{"compound": "Pt4AgCu5", "space_group": "P4/mmm", "system": "(101) surface, 8.1 Å film", "method": "PBEsol", "work function φ [eV]": 4.98}
{"compound": "(100)-oriented Mn₂CrCGe surface", "space_group": "I4/mcm, tetragonal", "system": "7.8 Å film", "method": "r2SCAN", "remark": "doubtful", "work function φ [eV]": 3.83}
{"compound": "Ru-Co-Cu compound Ru₂CoCu", "space_group": "P-6m2, hexagonal", "system": "(11-20) slab, 6.5 Å film", "method": "LDA", "work function φ [eV]": 4.49}
{"compound": "barium gold phosphide (BaAu₂P₄)", "space_group": "Fddd, orthorhombic", "system": "(100) slab, 6.5 Å film", "method": "r2SCAN", "work function φ [eV]": 4.21}
{"compound": "PdAu2Sn4", "space_group": "C2/m", "system": "(110) surface, 11.7 Å film", "method": "HSE06", "work function φ [eV]": 4.32}
{"compound": "silver tin antimonide (AgSn₄Sb₅)", "space_group": "I4/mmm, tetragonal", "system": "(100) slab, 8.5 Å film", "method": "r2SCAN", "work function φ [eV]": 4.57}
{"compound": "manganese boride (Mn₃B₄)", "space_group": "Immm, orthorhombic", "system": "(100) slab, 7.3 Å film", "method": "PBEsol", "work function φ [eV]": 4.85}
{"compound": "zirconium molybdenum silicide (ZrMoSi)", "space_group": "Pnma, orthorhombic", "system": "(100) slab, 13.9 Å film", "method": "HISS", "work function φ [eV]": 2.86}